Calculated properties

Formula	Symmetry	System	Theory	Remark	Result
Ni2PtTi	No. 123	(001) biaxial strain, ε = -1.5%	N12	doubtful: the average over energy may be far from the value at the Fermi level itself, and can even change the other way	DOS near E_F (about ±0.2 eV) 0.379 states/eV per atom
BiPd5Zn	No. 123	-	DFT-PBEsol	-	DOS near E_F (about ±0.2 eV) 0.522 states/eV per atom; polycrystalline shear modulus in the Voigt-Reuss-Hill approximation 49.16 GPa; modulus of elasticity (Hill average) 132.9 GPa; single-crystal elastic constant C11 187.2 GPa; single-crystal elastic constant C12 121.3 GPa; single-crystal elastic constant C13 135.2 GPa
MoRuSi	No. 187	same cell size and shape as MoRuGe	r2SCAN+rVV10	-	DOS near E_F (about ±0.2 eV) 0.366 states/eV per atom; mean Fermi speed 5.329 10⁵ m/s
Mo3Si2W3	No. 155	(0001) biaxial strain, ε = +2%	DFT-r2SCAN	-	DOS near E_F (about ±0.2 eV) 0.450 states/eV per atom; strain energy 16.62 meV per atom; avg. in-plane stress (+ = tension) 8.849 GPa
GeNi6Ti	No. 123	-	r2SCAN+rVV10	-	DOS near E_F (about ±0.2 eV) 0.452 states/eV per atom
Al2PdPt3Y2	No. 156	-	DFT (LDA)	-	DOS near E_F (about ±0.2 eV) 0.518 states/eV per atom
MoPt3	R-3m	-	HISS	-	DOS near E_F (about ±0.2 eV) 0.542 states/eV per atom; mean Fermi speed 7.620 10⁵ m/s; polycrystalline shear modulus in the Voigt-Reuss-Hill approximation 73.51 GPa; modulus of elasticity (Hill average) 203.4 GPa; single-crystal elastic constant C11 423.8 GPa; single-crystal elastic constant C12 313.9 GPa
Ga4Nb3Ti	No. 25	(001) biaxial strain, ε = +1%	DFT-HSE06	-	DOS near E_F (about ±0.2 eV) 0.321 states/eV per atom
Nb2NiS4Se2	No. 12	[001], [010] shear strain component = +3.6%	DFT (LDA)	-	DOS near E_F (about ±0.2 eV) 0.195 states/eV per atom
AuBiSn	No. 107	-	rev-vdW-DF2	-	DOS near E_F (about ±0.2 eV) 0.386 states/eV per atom; mean Fermi speed 8.966 10⁵ m/s
Nb3V	No. 63	-	DFT-PBEsol	-	DOS near E_F (about ±0.2 eV) 1.479 states/eV per atom
Mg2Pt3Sc2	No. 166	(0001) biaxial strain, ε = +3%	TPSS	-	DOS near E_F (about ±0.2 eV) 0.572 states/eV per atom
Au2CuSn4	C2/m	at 1.5 GPa	DFT-PBEsol	-	DOS near E_F (about ±0.2 eV) 0.323 states/eV per atom
bcc Pb	-	-0.5% uniaxial deformation along [001]	DFT (LDA)	-	DOS near E_F (about ±0.2 eV) 0.561 states/eV per atom; mean Fermi speed 13.76 10⁵ m/s; strain energy -0.215 meV per atom; uniaxial stress (tension positive) 0.308 GPa
Ta2WMo6	C2/m	+2% uniaxial strain along [001]	HISS	-	DOS near E_F (about ±0.2 eV) 0.358 states/eV per atom; strain energy 5.784 meV per atom; uniaxial stress (tension positive) 6.010 GPa
LaPd2	Fd-3m	-	DFT-r2SCAN	doubtful: two programs disagree under PBEsol	DOS near E_F (about ±0.2 eV) 0.464 states/eV per atom
GePd4	No. 125	same cell size and shape as Au4Ge	DFT-r2SCAN	doubtful	DOS near E_F (about ±0.2 eV) 0.453 states/eV per atom
HfZn	No. 129	-	HSEsol	-	DOS near E_F (about ±0.2 eV) 0.427 states/eV per atom; mean Fermi speed 5.748 10⁵ m/s
NiCo3Al4	P4/mmm	-	SCAN	-	DOS near E_F (about ±0.2 eV) 0.541 states/eV per atom
AlCo5Ga4	No. 123	ε = +1.5% along [110], all other strain components zero	DFT-HSE06	doubtful: the average over energy may be far from the value at the Fermi level itself, and can even change the other way	DOS near E_F (about ±0.2 eV) 0.275 states/eV per atom
PdSe2Sn6	No. 189	-	DFT-PBEsol	-	DOS near E_F (about ±0.2 eV) 0.428 states/eV per atom
CaCu4Y	No. 216	-	DFT-r2SCAN	-	DOS near E_F (about ±0.2 eV) 0.534 states/eV per atom; polycrystalline shear modulus in the Voigt-Reuss-Hill approximation 32.31 GPa; modulus of elasticity (Hill average) 85.59 GPa; single-crystal elastic constant C11 117.9 GPa; single-crystal elastic constant C12 63.08 GPa; single-crystal elastic constant C44 36.07 GPa
CaIr2Pb7	No. 139	-	DFT-HSE06	-	DOS near E_F (about ±0.2 eV) 0.426 states/eV per atom
FSSm	No. 129	at 4 GPa	mTASK	-	DOS near E_F (about ±0.2 eV) 0.957 states/eV per atom; spin polarization ratio near the Fermi energy 99.92 %; largest on-site spin moment 5.086 μB